First-principles data

Crystal; Space group; Functional; Remark; Result
Ba2VO(PO4)2; C2/c; r2SCAN+U; -; bulk modulus K 57 GPa
RbK2Gd(PO4)2; P-3m1; r2SCAN; -; formation energy per atom -2.8 eV/atom
double perovskite BiO6SmSr2; -; r2SCAN shifted to the HSE06 gap; 4f levels left out; "energy at which direct absorption first reaches 1 per micrometre 4.10 eV; calculated absorption threshold measured from the band-gap energy 0.44 eV; energy at which direct absorption first reaches 10 per micrometre 4.33 eV; α_direct at λ = 589 nm 0.00 per μm; ideal solar cell efficiency for a 0.5 μm thick absorber with direct absorption only 0.0 %"
Ge2LaPdZn; I-4m2; r2SCAN; -; "perceptual lightness L* 75; a* 0.00; yellowness (b*) -3; C* 3"
GeSn3Sr2Zn4; P-4m2; r2SCAN; -; "σ_abs/V for a small spherical nanoparticle in water at λ = 400–700 nm 11 μm²/μm³; σ_abs/V for a small spherical nanoparticle in water at λ = 700–1350 nm 6.3 μm²/μm³"
F6O2Zn2; P2/c; HSE06; -; calculated direct band gap 0.47 eV
AgCaO2; C2/m; r2SCAN; -; elastic stiffness C46 5.5 GPa
BrCl8Pa2; C2/m; HSE06; -; calculated direct band gap 0.84 eV
YAg8Al4; I4/mmm; r2SCAN; -; bulk modulus K 101 GPa
Ta3Nb4V; P4/mmm; r2SCAN; -; "Nb–V nearest-neighbor distance 2.79 Å; Ta–Nb nearest-neighbor distance 2.85 Å"
CuS8Sc4Y; R3m; r2SCAN; -; "average Bader volume per Y atom 14.0 Å3; average Bader volume per Cu atom 15.4 Å3; average Bader volume per Sc atom 10.6 Å3; average Bader volume per S atom 29.2 Å3"
Br5HgRbTl2; I4/mcm; r2SCAN+rVV10; -; "E_above_hull 9 meV per atom; atomization energy per atom 2.58 eV/atom; crystallographic density Dx 6.22 g/cc; SOC-corrected formation energy -1.025 eV/atom"
N4Sr3W; Pbca; r2SCAN; -; volume per atom 19 Å³ per atom
GaLa2Pd4Sn; P-3m1; r2SCAN; -; calculated band gap with SOC 0.00 eV
CsKGa2Br8; R-3; r2SCAN+rVV10 shifted to the HSE06 gap; -; "energy at which direct absorption first reaches 1 per micrometre 4.97 eV; calculated absorption threshold measured from the band-gap energy 0.03 eV; energy at which direct absorption first reaches 10 per micrometre 5.38 eV; α_direct at λ = 589 nm 0.00 per μm; ideal solar cell efficiency for a 0.5 μm thick absorber with direct absorption only 0.0 %"
Cr4PbS8; C2/m; r2SCAN; -; formation energy per atom -0.9 eV/atom
Ba4O12Pu3Sc; Im-3m; r2SCAN; -; net magnetization 0.6 μ_B/atom
Sc3TaIr4; I4/mmm; r2SCAN; -; "reflectance (λ = 450 nm) 39 %; reflectance (λ = 550 nm) 42 %; reflectance (λ = 633 nm) 51 %; reflectance (λ = 650 nm) 53 %"
AlBaSn; Pnma; r2SCAN; -; "real permittivity ε′ at 633 nm 8.1; imaginary part of the dielectric function at 633 nm 14"
AgAu4La2Si3; P-4m2; r2SCAN; -; crystallographic density Dx 10.3 g/cc
Cu2InPdSc4; R-3m; r2SCAN; -; "Sc-3d N(EF) per eV per Sc atom 0.93; Pd-4d N(EF) per eV per Pd atom 0.13; Cu-3d N(EF) per eV per Cu atom 0.13; In-5s N(EF) per eV per In atom 0.020; In-5p N(EF) per eV per In atom 0.37"
Ba8GaN2; C2/m; r2SCAN+rVV10; -; bulk modulus K 5 GPa
C6Fe22Zn; Fm-3m; r2SCAN; -; "magnetisation μ0M 2.13 T; spin polarization P at the Fermi energy -56 %"
Au2NOSc6; Fm-3m; r2SCAN; -; volume per atom 17 Å³ per atom